At the HSE06 level, Ru5IrNi3 (P31m) shows a density of states within about 0.2 eV of the Fermi level of 0.911 states/eV per atom.

According to PBEsol, GaB3Sb2As2 (Cm) has a lowest optical phonon at the zone centre (negative if imaginary) of 34.15 cm⁻¹.

According to HSE06, ordered Ta0.5Nb2.5Si2 (P4/m) has an energy of formation of -0.8 eV per atom.

At the PBEsol level, B4PAs2Sb (R3m) (+1% biaxial strain in (11-20), no Poisson relaxation) (remark: without LO-TO splitting) shows a top optical phonon of 759 cm⁻¹.

At the HSE06 level, LaSb2B2N (I4/mmm) shows a computed band gap of 0.0 eV.

At the HSE06 level, BaPtO3 (barium platinate) (P63mc) shows a computed band gap of 3.7 eV.

At the HSE06 level, ordered In0.6Al0.4P0.4As0.6 (R3m) (+1% biaxial strain in (0001), no Poisson relaxation) shows a computed smallest direct gap of 1.156 eV, an energy relative to the unstrained cell of 2.563 meV/atom and a mean in-plane stress, positive in tension of 1.601 GPa.

At the PET-OMAD-S (machine-learned potential) level, Mg7Se2Te5 (R3m) (+3.6% shear deformation between [11-20] and [0001]) shows an energy relative to the unstrained cell of 1.271 meV/atom and a shear stress of 0.352 GPa.

At the r2SCAN level, LiRhF4 (Cmmm) (+2.4% [010] uniaxial strain) shows an energy relative to the unstrained cell of 0.932 meV/atom and a uniaxial stress, positive in tension of 1.056 GPa.

At the LDA level, ordered Zn0.5Cd0.25Hg0.25S0.75Se0.25 (Amm2) shows a volume of 22 Å³ per atom.

According to optB88-vdW, BaNiF6 (barium hexafluoronickelate(IV)) (R-3m) (+2% [1-100] uniaxial strain) has a volume of 14 Å³ per atom.

According to r2SCAN, Al2In2AsBi3 (Pmm2) has a mean distance from In to its 4 nearest neighbours of 2.838 Å.

When Mg3BN3 (tetragonal, high-pressure phase) is measured, the density is 2.8 g/cm³ (calculated from lattice parameters). According to r2SCAN, Mg3BN3 (P4/mmm) (+2% uniaxial strain along [001]) has a lattice constant a of 3.067 Å, a lattice constant c of 8.004 Å, a density of 2.773 g/cm³, a mean distance to the nearest neighbour of 1.766 Å, a shortest distance from B to its first shell of neighbours of 1.344 Å and a longest distance from B to its first shell of neighbours of 1.344 Å.

At the vdW-DF-C09 level, BaAuZn2Sn (I4mm) shows an energy of formation of -0.4 eV per atom.

According to WC, Ba2SeH2 (P-3m1) (under 2 GPa) has a computed band gap of 1.9 eV.

According to HSE06, ordered CdSe0.8Te0.2 (C2/m) (remark: doubtful: it includes the strain energy of another functional's geometry) has an energy of formation of -0.6 eV per atom.

According to r2SCAN, In2Ga2AlAs5 (I-4m2) (+0.8% biaxial strain in the (001) plane) has a volume of 25 Å³ per atom.

According to r2SCAN, Ba2OsBiO6 (R-3) (+1.5% [1-100] uniaxial strain) (remark: not the ground state) has a net moment of 0.3 μB per atom.

At the r2SCAN+SOC level, V2Ni2PtPd (Pmm2) (biaxial ε_∥ = -0.5%, (100) plane) shows a volume of 13 Å³ per atom.

According to PBEsol, LaOsSi3 (I4mm) has a computed band gap of 0.0 eV.

According to HSE06, BaPd3Ga2 (P6/mmm) has a bulk modulus of 94 GPa.

According to PET-MAD-S 1.6 (machine-learned potential), YPb2 (Cmcm) (biaxial ε_∥ = +1.5%, (100) plane) has an energy relative to the unstrained cell of 2.860 meV/atom and a mean in-plane stress, positive in tension of 1.041 GPa.

According to rSCAN, RbCsPtC2 (P3m1) has an energy of formation of -0.2 eV per atom.

At the LDA+SOC level, TiIrRhSn (I-4m2) (remark: doubtful: the average over energy may be far from the value at the Fermi level itself, and can even change the other way) shows a density of states within about 0.2 eV of the Fermi level of 0.525 states/eV per atom.

According to PET-OMat-S (machine-learned potential), Cu2CdSiS2Te2 (C2) has a bulk modulus of 58 GPa.

At the PBEsol level, CaRhPtO6 (P312) shows an elastic constant C13 of 73.18 GPa, an elastic constant C33 of 95.62 GPa, an elastic constant C44 of 46.26 GPa, a largest spin moment on one atom of 0.862 μB, a Poisson's ratio (Hill average) of 0.316 and a longitudinal speed of sound in a polycrystal of 5.074 km/s.

At the SevenNet-l3i5 (machine-learned potential) level, K2LaBiS4 (P2/m) shows an energy of formation of -1.4 eV per atom.

At the r2SCAN level, Hf2ZrAl6 (P6/mmm) shows an energy of formation of -0.4 eV per atom.

At the r2SCAN level, RbKSb2F8 (C2) (remark: without LO-TO splitting) shows a top optical phonon of 568 cm⁻¹.

According to PET-OMat-S (machine-learned potential), VMn2 (I4/mmm) has an energy of formation of -0.1 eV per atom.

According to MACE-MPA-0+D3(BJ) (machine-learned potential), Cd5Se2Te3 (R3m) (remark: without LO-TO splitting) has a top optical phonon of 184 cm⁻¹.

At the r2SCAN+SOC level, BeCu2SnSe4 (I-4) shows a volume of 22 Å³ per atom.